{"formula": "perovskite KVF3", "sg": "Pm-3m", "xc": "r2SCAN+U", "mean atomic spin moment of vanadium including its induced spin density [μ_B]": 3}